Relaxed structures from a DFT study of these cases:
- bis(cyclopentadienyl)dihydridomolybdenum adsorbed on amorphous HfO2 with 6.7 OH per nm²
- the reaction O-H* + MoCp2H2 → O-MoH2(C5H5)* + CpH (MoCp2H2 = bis(cyclopentadienyl)dihydridomolybdenum) on amorphous HfO2 with 6.7 OH per nm²
- the reaction O-H* + MoCp2H2 → O-MoH(C5H5)2* + H2 (MoCp2H2 = bis(cyclopentadienyl)dihydridomolybdenum) on amorphous HfO2 with 6.7 OH per nm²
- the reaction MoCp2H2 → MoH(C5H5)2* + H* (MoCp2H2 = bis(cyclopentadienyl)dihydridomolybdenum) on amorphous HfO2 with 6.7 OH per nm²

They can include metastable forms and reference structures, such as a clean host or a free molecule. Learned potentials proposed many of the starting structures, and made any amorphous part.

A slab (C10H24Hf28MoO63), relaxed in r2SCAN+rVV10 with the first 49 atoms held:
126
Lattice="11.0452 0 0 -0.3012 10.8186 0 0 0 32.5" pbc="T T F"
H 3.936 6.808 6
O 4.146 7.474 6.655
H 0.503 1.544 7.021
H 2.618 3.776 7.006
O 1.034 0.885 7.479
O 1.971 3.436 7.627
H 6.892 8.544 7.691
O 1.544 9.102 7.87
O 9.528 8.735 8.066
Hf 3.057 7.979 8.209
H 4.377 10.627 8.22
O 2.018 6.307 8.3
O 4.565 9.685 8.312
O 6.901 8.256 8.61
Hf -0.088 9.996 8.558
O 10.165 4.413 8.75
Hf 2.333 1.742 8.914
O 4.261 1.958 8.916
Hf 1.026 4.792 8.981
H 6.879 6.044 8.958
O 9.872 0.572 9.287
O 6.962 5.309 9.578
O 7.57 2.533 9.751
Hf 8.725 8.243 9.782
O 1.72 0.124 9.932
Hf 5.617 9.168 10.042
O 1.548 3.061 10.13
Hf 8.717 4.309 10.109
O 3.958 7.954 10.117
Hf 5.618 2.347 10.356
O 9.403 6.454 10.39
O 10.53 9.066 10.431
O 5.564 0.263 10.567
Hf 8.797 1.012 10.78
O 7.66 9.826 10.836
O 0.983 5.385 10.872
O 5.046 4.194 10.951
O 6.887 7.56 10.973
O 9.74 2.813 11.216
Hf 6.206 5.764 11.69
O 1.466 8.172 11.661
Hf 0.732 10.249 11.7
Hf -0.152 6.857 11.828
Hf 0.517 3.438 11.92
O 7.726 4.499 11.956
O 4.279 2.08 12.061
O 6.846 1.814 12.203
Hf 3.387 7.977 12.179
O 5.192 9.052 12.168
O 9.96 0.166 12.265
O 4.169 6.108 12.34
O 0.98 1.48 12.351
O 2.793 10.175 12.544
Hf 5.161 0.306 12.624
O 10.3 5.031 12.595
Hf 7.378 8.692 12.749
Hf 4.012 4.001 12.787
O 9.396 8.09 12.785
O 2.075 3.853 13.193
O 6.725 6.879 13.475
O 6.682 10.456 13.493
Hf 7.48 3.131 13.608
O 5.765 4.217 13.631
O 0.449 9.903 13.727
O 0.379 6.898 13.897
Hf 10.802 1.069 13.999
O 8.862 1.715 14.248
O 3.045 8.122 14.221
O -0.08 3.154 14.289
O 4.408 0.226 14.498
Hf 10.227 5.155 14.575
Hf 10.159 8.583 14.747
Hf 2.264 10.085 14.729
O 8.278 4.695 14.809
O 7.944 8.76 14.836
H 5.794 4.821 15.02
O 3.212 5.165 15.037
Hf 7.927 0.119 15.134
O 1.58 1.198 15.11
O 6.589 1.866 15.127
O 3.89 2.833 15.343
Hf 1.843 3.347 15.26
Hf 1.963 6.81 15.339
Hf 7.406 6.665 15.383
O 9.64 10.519 15.411
O 9.451 6.832 15.626
O 0.77 5.131 15.771
O 5.884 5.272 15.921
O 1.005 8.609 15.853
Hf 4.958 1.322 16.085
O 3.273 10.494 16.664
O 6.295 10.697 16.729
Hf 4.117 4.631 16.862
O 6.661 7.628 16.98
H 6.192 9.765 17.001
O 3.074 6.581 17.087
H 2.004 0.996 17.286
H 10.453 0.968 17.349
O 2.351 3.63 17.293
H 10.924 3.36 17.465
H 2.884 10.205 17.492
H 6.086 7.114 17.564
O 5.095 2.772 17.661
H 0.45 6.015 17.828
H 3.331 7.117 17.839
C 1.44 1.126 18.191
C 0.033 1.17 18.204
H 5.908 2.881 18.159
O 4.802 5.493 18.59
Mo 0.877 3.288 18.822
C 0.505 5.532 18.786
H 9.426 4.912 19.127
H 5.376 5.022 19.197
H 2.682 5.671 19.354
C 1.951 1.4 19.487
C 10.663 1.515 19.514
C 10.452 4.915 19.457
C 1.673 5.376 19.599
H 2.986 1.391 19.786
H 9.644 1.618 19.851
C 0.802 1.642 20.315
C -0.083 4.359 20.656
C 1.31 4.655 20.74
H 0.824 1.845 21.374
H 10.393 3.8 21.381
H 1.982 4.323 21.518

A slab (C10H24Hf28MoO63), relaxed in r2SCAN+rVV10 with the first 49 atoms held:
126
Lattice="11.0452 0 0 -0.3012 10.8186 0 0 0 32.5" pbc="T T F"
H 3.936 6.808 6
O 4.146 7.474 6.655
H 0.503 1.544 7.021
H 2.618 3.776 7.006
O 1.034 0.885 7.479
O 1.971 3.436 7.627
H 6.892 8.544 7.691
O 1.544 9.102 7.87
O 9.528 8.735 8.066
Hf 3.057 7.979 8.209
H 4.377 10.627 8.22
O 2.018 6.307 8.3
O 4.565 9.685 8.312
O 6.901 8.256 8.61
Hf -0.088 9.996 8.558
O 10.165 4.413 8.75
Hf 2.333 1.742 8.914
O 4.261 1.958 8.916
Hf 1.026 4.792 8.981
H 6.879 6.044 8.958
O 9.872 0.572 9.287
O 6.962 5.309 9.578
O 7.57 2.533 9.751
Hf 8.725 8.243 9.782
O 1.72 0.124 9.932
Hf 5.617 9.168 10.042
O 1.548 3.061 10.13
Hf 8.717 4.309 10.109
O 3.958 7.954 10.117
Hf 5.618 2.347 10.356
O 9.403 6.454 10.39
O 10.53 9.066 10.431
O 5.564 0.263 10.567
Hf 8.797 1.012 10.78
O 7.66 9.826 10.836
O 0.983 5.385 10.872
O 5.046 4.194 10.951
O 6.887 7.56 10.973
O 9.74 2.813 11.216
Hf 6.206 5.764 11.69
O 1.466 8.172 11.661
Hf 0.732 10.249 11.7
Hf -0.152 6.857 11.828
Hf 0.517 3.438 11.92
O 7.726 4.499 11.956
O 4.279 2.08 12.061
O 6.846 1.814 12.203
Hf 3.387 7.977 12.179
O 5.192 9.052 12.168
O 9.954 0.164 12.266
O 0.974 1.478 12.346
O 4.167 6.107 12.34
O 2.792 10.176 12.542
Hf 5.167 0.307 12.622
O 10.294 5.032 12.585
Hf 7.379 8.693 12.75
Hf 4.008 4 12.789
O 9.395 8.087 12.787
O 2.073 3.849 13.203
O 6.724 6.879 13.475
O 6.687 10.457 13.495
Hf 7.476 3.13 13.611
O 5.76 4.216 13.637
O 0.445 9.898 13.724
O 0.382 6.893 13.896
Hf 10.794 1.067 13.996
O 3.041 8.118 14.22
O 8.856 1.715 14.251
O -0.087 3.156 14.272
O 4.418 0.204 14.497
Hf 10.227 5.153 14.563
Hf 10.158 8.585 14.749
Hf 2.263 10.084 14.725
O 8.279 4.693 14.816
O 7.942 8.759 14.838
H 5.787 4.82 15.033
Hf 7.928 0.12 15.141
O 1.577 1.194 15.089
O 6.582 1.867 15.121
O 3.204 5.167 15.051
Hf 1.828 3.336 15.275
Hf 1.959 6.808 15.338
O 3.876 2.833 15.351
Hf 7.402 6.666 15.382
O 9.641 10.517 15.411
O 9.447 6.828 15.622
O 0.758 5.127 15.775
O 5.88 5.273 15.933
O 1 8.609 15.853
Hf 4.946 1.32 16.073
O 3.227 10.533 16.659
O 6.285 10.7 16.731
Hf 4.109 4.639 16.876
O 6.665 7.633 16.981
H 6.182 9.768 17.004
H 1.227 0.695 17.143
O 3.073 6.585 17.096
H 0.007 2.906 17.248
O 2.341 3.64 17.311
H 9.788 5.071 17.539
H 2.765 10.318 17.472
H 6.087 7.126 17.568
O 5.088 2.766 17.663
H 3.306 7.059 17.897
H 1.158 6.069 18.008
C 1.22 0.961 18.189
H 5.895 2.872 18.171
C 10.369 4.912 18.432
H 3.356 1.494 18.633
O 4.767 5.481 18.614
H 10.104 0.726 18.737
Mo 0.834 3.127 18.718
C 0.582 5.483 18.699
C 0.053 1.033 19.018
C 2.348 1.335 18.981
H 5.328 5.017 19.237
C 10 4.104 19.541
H 9.074 3.564 19.655
C 1.042 5.054 19.965
C 0.488 1.472 20.296
C 1.906 1.662 20.265
H 1.96 5.354 20.443
C 0.013 4.209 20.501
H 2.518 2.03 21.074
H 10.9 1.609 21.156
H 0.019 3.775 21.486

A slab (C5H20Hf28MoO63), relaxed in r2SCAN+rVV10 with the first 49 atoms held:
117
Lattice="11.0452 0 0 -0.3012 10.8186 0 0 0 32.5" pbc="T T F"
H 3.936 6.808 6
O 4.146 7.474 6.655
H 0.503 1.544 7.021
H 2.618 3.776 7.006
O 1.034 0.885 7.479
O 1.971 3.436 7.627
H 6.892 8.544 7.691
O 1.544 9.102 7.87
O 9.528 8.735 8.066
Hf 3.057 7.979 8.209
H 4.377 10.627 8.22
O 2.018 6.307 8.3
O 4.565 9.685 8.312
O 6.901 8.256 8.61
Hf -0.088 9.996 8.558
O 10.165 4.413 8.75
Hf 2.333 1.742 8.914
O 4.261 1.958 8.916
Hf 1.026 4.792 8.981
H 6.879 6.044 8.958
O 9.872 0.572 9.287
O 6.962 5.309 9.578
O 7.57 2.533 9.751
Hf 8.725 8.243 9.782
O 1.72 0.124 9.932
Hf 5.617 9.168 10.042
O 1.548 3.061 10.13
Hf 8.717 4.309 10.109
O 3.958 7.954 10.117
Hf 5.618 2.347 10.356
O 9.403 6.454 10.39
O 10.53 9.066 10.431
O 5.564 0.263 10.567
Hf 8.797 1.012 10.78
O 7.66 9.826 10.836
O 0.983 5.385 10.872
O 5.046 4.194 10.951
O 6.887 7.56 10.973
O 9.74 2.813 11.216
Hf 6.206 5.764 11.69
O 1.466 8.172 11.661
Hf 0.732 10.249 11.7
Hf -0.152 6.857 11.828
Hf 0.517 3.438 11.92
O 7.726 4.499 11.956
O 4.279 2.08 12.061
O 6.846 1.814 12.203
Hf 3.387 7.977 12.179
O 5.192 9.052 12.168
O 9.969 0.169 12.256
O 0.989 1.485 12.342
O 4.164 6.114 12.325
Hf 5.168 0.303 12.645
O 10.292 5.038 12.593
O 2.795 10.193 12.569
Hf 4.025 3.995 12.772
O 9.405 8.097 12.804
Hf 7.375 8.671 12.758
O 2.076 3.907 13.158
O 6.735 6.873 13.471
O 6.703 10.448 13.482
Hf 7.478 3.137 13.589
O 5.783 4.271 13.581
O 0.449 9.91 13.731
O 0.403 6.872 13.909
Hf 10.792 1.06 13.982
O -0.082 3.149 14.228
O 3.013 8.111 14.242
O 8.852 1.714 14.267
O 4.492 0.059 14.565
Hf 10.235 5.156 14.578
O 8.296 4.68 14.842
Hf 10.157 8.601 14.756
Hf 2.256 10.083 14.768
H 5.748 4.92 14.882
O 7.921 8.752 14.873
O 6.5 1.861 14.961
O 3.191 5.22 15.033
Hf 7.907 0.135 15.138
O 1.562 1.229 15.074
Hf 1.851 3.337 15.147
O 3.886 2.856 15.157
Hf 7.467 6.664 15.42
Hf 1.923 6.809 15.374
O 9.615 10.528 15.398
O 9.506 6.836 15.603
O 0.746 5.041 15.822
O 5.841 5.344 15.805
O 0.994 8.64 15.859
Hf 4.891 1.407 16.024
H 9.52 2.582 16.5
O 3.113 10.766 16.708
Hf 4.189 4.742 16.823
O 6.803 0.275 16.955
O 2.395 3.559 17.216
O 2.953 6.508 17.174
O 6.986 7.292 17.201
H 2.819 0.06 17.454
O 5.046 2.886 17.532
C 9.373 2.472 17.567
H 1.704 4.074 17.65
H 6.279 6.929 17.754
H 7.906 4.113 18.03
H 3.134 6.979 17.991
H 10.701 0.744 18.136
Mo 7.81 1.158 18.267
H 5.693 2.773 18.251
C 10.002 1.51 18.437
C 8.499 3.278 18.377
O 4.901 5.581 18.514
H 5.48 5.123 19.125
H 8.139 0.018 19.443
H 6.668 1.719 19.374
C 8.671 2.858 19.734
C 9.576 1.794 19.769
H 9.855 1.234 20.646
H 8.141 3.259 20.583

A slab (C5H20Hf28MoO63), relaxed in r2SCAN+rVV10 with the first 49 atoms held:
117
Lattice="11.0452 0 0 -0.3012 10.8186 0 0 0 32.5" pbc="T T F"
H 3.936 6.808 6
O 4.146 7.474 6.655
H 0.503 1.544 7.021
H 2.618 3.776 7.006
O 1.034 0.885 7.479
O 1.971 3.436 7.627
H 6.892 8.544 7.691
O 1.544 9.102 7.87
O 9.528 8.735 8.066
Hf 3.057 7.979 8.209
H 4.377 10.627 8.22
O 2.018 6.307 8.3
O 4.565 9.685 8.312
O 6.901 8.256 8.61
Hf -0.088 9.996 8.558
O 10.165 4.413 8.75
Hf 2.333 1.742 8.914
O 4.261 1.958 8.916
Hf 1.026 4.792 8.981
H 6.879 6.044 8.958
O 9.872 0.572 9.287
O 6.962 5.309 9.578
O 7.57 2.533 9.751
Hf 8.725 8.243 9.782
O 1.72 0.124 9.932
Hf 5.617 9.168 10.042
O 1.548 3.061 10.13
Hf 8.717 4.309 10.109
O 3.958 7.954 10.117
Hf 5.618 2.347 10.356
O 9.403 6.454 10.39
O 10.53 9.066 10.431
O 5.564 0.263 10.567
Hf 8.797 1.012 10.78
O 7.66 9.826 10.836
O 0.983 5.385 10.872
O 5.046 4.194 10.951
O 6.887 7.56 10.973
O 9.74 2.813 11.216
Hf 6.206 5.764 11.69
O 1.466 8.172 11.661
Hf 0.732 10.249 11.7
Hf -0.152 6.857 11.828
Hf 0.517 3.438 11.92
O 7.726 4.499 11.956
O 4.279 2.08 12.061
O 6.846 1.814 12.203
Hf 3.387 7.977 12.179
O 5.192 9.052 12.168
O 9.967 0.159 12.249
O 0.982 1.478 12.344
O 4.181 6.111 12.339
O 2.807 10.164 12.534
Hf 5.144 0.299 12.643
O 10.298 5.036 12.591
Hf 7.386 8.707 12.735
Hf 4.022 4.001 12.762
O 9.41 8.09 12.779
O 2.091 3.853 13.177
O 6.745 6.874 13.456
O 6.701 10.466 13.476
Hf 7.473 3.109 13.626
O 5.754 4.199 13.648
O 0.46 9.906 13.726
O 0.391 6.865 13.91
Hf 10.775 1.063 13.986
O 8.842 1.701 14.245
O -0.084 3.154 14.236
O 3.019 8.127 14.244
O 4.334 0.328 14.492
Hf 10.229 5.142 14.574
Hf 10.168 8.59 14.744
Hf 2.256 10.117 14.744
O 8.272 4.711 14.791
O 7.952 8.731 14.819
H 5.792 4.896 14.94
O 3.206 5.203 15.018
O 1.54 1.228 15.095
Hf 7.898 0.093 15.169
O 6.613 1.844 15.227
Hf 1.871 3.316 15.188
Hf 7.434 6.7 15.342
O 3.886 2.855 15.417
Hf 1.924 6.815 15.363
O 9.629 10.503 15.365
O 9.461 6.83 15.625
O 0.746 5.058 15.816
O 5.873 5.371 15.844
O 0.971 8.606 15.863
O 5.83 10.187 16.142
Hf 4.961 1.287 16.186
O 3.069 10.639 16.714
Hf 4.171 4.694 16.8
O 6.649 7.686 16.995
O 2.947 6.486 17.166
O 2.317 3.653 17.286
H 7.827 10.503 17.418
H 2.403 10.738 17.399
H 6.058 7.095 17.499
O 5.028 2.894 17.631
H 1.639 4.258 17.609
Mo 6.312 9.848 17.889
H 6.033 0.677 17.973
H 3.121 6.958 17.981
H 5.563 2.857 18.423
O 4.957 5.635 18.464
H 5.649 5.198 18.965
H 7.899 7.692 19.323
C 7.321 8.56 19.594
H 8.865 10.145 19.632
H 5.242 7.755 19.651
C 5.902 8.609 19.724
C 7.831 9.859 19.744
C 5.537 9.976 19.966
C 6.748 10.744 19.967
H 7.13 0.988 20.121
H 4.549 10.355 20.169

A slab (C10H26Hf28MoO63), relaxed in r2SCAN+rVV10 with the first 49 atoms held:
128
Lattice="11.0452 0 0 -0.3012 10.8186 0 0 0 32.5" pbc="T T F"
H 3.936 6.808 6
O 4.147 7.473 6.655
H 0.503 1.544 7.021
H 2.618 3.776 7.005
O 1.034 0.885 7.479
O 1.971 3.436 7.627
H 6.892 8.544 7.691
O 1.544 9.102 7.869
O 9.528 8.735 8.066
Hf 3.057 7.979 8.209
H 4.377 10.627 8.22
O 2.018 6.307 8.3
O 4.565 9.685 8.312
O 6.901 8.257 8.61
Hf -0.088 9.996 8.559
O 10.165 4.413 8.75
Hf 2.333 1.742 8.914
O 4.261 1.958 8.916
Hf 1.026 4.792 8.981
H 6.879 6.044 8.958
O 9.872 0.572 9.287
O 6.962 5.309 9.578
O 7.571 2.533 9.751
Hf 8.725 8.243 9.782
O 1.72 0.124 9.932
Hf 5.617 9.168 10.042
O 1.548 3.061 10.13
Hf 8.717 4.309 10.109
O 3.958 7.954 10.117
Hf 5.618 2.347 10.356
O 9.403 6.454 10.389
O 10.53 9.066 10.431
O 5.564 0.263 10.567
Hf 8.797 1.012 10.78
O 7.66 9.826 10.836
O 0.983 5.385 10.872
O 5.046 4.194 10.951
O 6.887 7.56 10.973
O 9.74 2.813 11.216
Hf 6.206 5.764 11.69
O 1.466 8.172 11.661
Hf 0.733 10.249 11.7
Hf -0.152 6.857 11.828
Hf 0.517 3.438 11.92
O 7.726 4.499 11.956
O 4.279 2.079 12.061
O 6.846 1.814 12.203
Hf 3.387 7.977 12.179
O 5.192 9.052 12.168
O 9.966 0.165 12.246
O 0.987 1.481 12.345
O 4.17 6.116 12.333
O 2.776 10.156 12.543
Hf 5.219 0.304 12.648
O 10.285 5.037 12.578
Hf 4.027 3.986 12.771
O 9.401 8.099 12.829
Hf 7.366 8.715 12.788
O 2.08 3.898 13.163
O 6.766 6.874 13.47
Hf 7.471 3.118 13.605
O 5.78 4.293 13.594
O 6.672 10.44 13.584
O 0.438 9.893 13.725
O 0.429 6.837 13.898
Hf 10.762 1.056 13.973
O 8.847 1.727 14.249
O -0.08 3.151 14.2
O 3.031 8.128 14.267
O 4.352 0.213 14.478
Hf 10.263 5.128 14.557
Hf 2.232 10.098 14.724
O 8.298 4.715 14.811
H 5.739 5.017 14.813
Hf 10.153 8.597 14.762
O 6.495 1.912 15.024
O 3.204 5.237 15.001
O 7.912 8.687 14.955
O 1.536 1.232 15.075
Hf 1.848 3.307 15.142
O 3.878 2.896 15.196
Hf 7.959 0.208 15.323
Hf 7.521 6.635 15.365
Hf 1.927 6.808 15.357
O 9.642 10.498 15.363
O 9.541 6.8 15.608
O 0.758 5.018 15.834
O 5.829 5.449 15.756
O 0.963 8.594 15.875
Hf 4.902 1.358 16.031
H 5.467 9.676 16.185
O 5.911 10.482 16.472
Hf 4.2 4.695 16.727
O 3.058 10.704 16.681
H 8.166 1.163 17.011
O 2.436 3.541 17.23
O 2.977 6.459 17.167
O 7.178 6.955 17.421
H 2.399 10.814 17.372
O 5.199 2.883 17.515
H 6.133 2.964 17.746
H 1.759 4.064 17.675
H 9.268 5.215 17.665
H -0.158 7.335 17.71
H 6.403 6.447 17.771
H 3.143 6.895 18.005
H 8.867 8.688 17.969
H 5.486 8.766 18.332
O 5.029 5.546 18.426
H 7.416 10.587 18.449
C 9.513 5.793 18.542
C 10.349 6.929 18.552
H 5.46 4.939 19.033
Mo 8.211 7.691 19.15
C 6.174 8.878 19.154
C 7.22 9.822 19.191
C 8.952 5.598 19.826
C 10.336 7.472 19.871
H 8.323 4.778 20.131
H -0.128 8.314 20.21
C 6.243 8.029 20.287
C 7.981 9.579 20.371
H 5.551 7.24 20.53
C 9.48 6.64 20.662
H 8.826 10.16 20.704
C 7.363 8.485 21.06
H 9.322 6.729 21.723
H 7.649 8.106 22.026

A slab (C10H26Hf28MoO63), relaxed in r2SCAN+rVV10 with the first 49 atoms held:
128
Lattice="11.0452 0 0 -0.3012 10.8186 0 0 0 32.5" pbc="T T F"
H 3.936 6.808 6
O 4.147 7.473 6.655
H 0.503 1.544 7.021
H 2.618 3.776 7.005
O 1.034 0.885 7.479
O 1.971 3.436 7.627
H 6.892 8.544 7.691
O 1.544 9.102 7.869
O 9.528 8.735 8.066
Hf 3.057 7.979 8.209
H 4.377 10.627 8.22
O 2.018 6.307 8.3
O 4.565 9.685 8.312
O 6.901 8.257 8.61
Hf -0.088 9.996 8.559
O 10.165 4.413 8.75
Hf 2.333 1.742 8.914
O 4.261 1.958 8.916
Hf 1.026 4.792 8.981
H 6.879 6.044 8.958
O 9.872 0.572 9.287
O 6.962 5.309 9.578
O 7.571 2.533 9.751
Hf 8.725 8.243 9.782
O 1.72 0.124 9.932
Hf 5.617 9.168 10.042
O 1.548 3.061 10.13
Hf 8.717 4.309 10.109
O 3.958 7.954 10.117
Hf 5.618 2.347 10.356
O 9.403 6.454 10.389
O 10.53 9.066 10.431
O 5.564 0.263 10.567
Hf 8.797 1.012 10.78
O 7.66 9.826 10.836
O 0.983 5.385 10.872
O 5.046 4.194 10.951
O 6.887 7.56 10.973
O 9.74 2.813 11.216
Hf 6.206 5.764 11.69
O 1.466 8.172 11.661
Hf 0.733 10.249 11.7
Hf -0.152 6.857 11.828
Hf 0.517 3.438 11.92
O 7.726 4.499 11.956
O 4.279 2.079 12.061
O 6.846 1.814 12.203
Hf 3.387 7.977 12.179
O 5.192 9.052 12.168
O 9.964 0.174 12.263
O 4.179 6.121 12.346
O 0.994 1.49 12.35
Hf 5.157 0.298 12.629
O 10.293 5.043 12.595
O 2.788 10.186 12.552
Hf 7.385 8.696 12.744
Hf 4.039 3.962 12.819
O 9.41 8.099 12.796
O 2.072 3.983 13.155
O 6.746 6.897 13.474
O 6.701 10.466 13.476
Hf 7.489 3.15 13.587
O 5.809 4.301 13.603
O 0.446 9.914 13.732
O 0.389 6.881 13.925
Hf 10.784 1.069 13.991
O -0.067 3.161 14.215
O 3.002 8.116 14.246
O 8.858 1.743 14.278
O 4.466 0.085 14.53
Hf 10.241 5.165 14.577
O 8.298 4.718 14.793
Hf 10.153 8.612 14.754
O 7.945 8.776 14.84
Hf 2.255 10.08 14.757
O 3.879 2.812 14.907
H 5.808 4.884 14.94
Hf 7.893 0.145 15.135
O 1.548 1.231 15.086
O 6.55 1.894 15.059
Hf 1.869 3.334 15.122
O 3.232 5.252 15.097
Hf 7.441 6.708 15.385
Hf 1.913 6.817 15.387
O 9.618 10.537 15.408
O 9.481 6.85 15.633
O 0.768 5.036 15.82
O 5.898 5.331 15.861
O 0.99 8.643 15.868
Hf 4.857 1.432 15.977
H 9.181 2.944 16.453
O 3.108 10.762 16.694
O 6.214 10.788 16.701
Hf 4.202 4.839 16.872
O 6.704 7.646 16.987
H 6.067 9.874 17.002
O 2.582 3.443 17.147
H 0.699 0.701 17.195
O 2.918 6.554 17.216
H 2.51 10.815 17.446
O 5.179 2.969 17.456
C 9.002 3.155 17.496
H 6.135 7.159 17.604
H 6.109 3.078 17.698
H 1.854 3.601 17.78
H 9.979 5.134 17.806
H 3.037 7.044 18.032
H 7.788 1.388 18.176
C 9.382 4.326 18.202
C 0.49 0.744 18.254
C 8.253 2.335 18.407
H 9.281 10.493 18.433
O 4.94 5.717 18.531
H 0.51 3.523 18.775
C 10.387 0.205 18.917
H 2.264 1.804 19.105
H 5.602 5.268 19.062
Mo 10.332 2.431 19.21
C 1.324 1.301 19.27
C 8.894 4.236 19.528
C 8.192 3.004 19.678
C 10.513 0.443 20.324
H 9.048 4.971 20.301
C 0.702 1.112 20.528
H 7.664 2.672 20.557
H 10.731 3.233 20.63
H 9.823 0.139 21.094
H 1.09 1.442 21.477
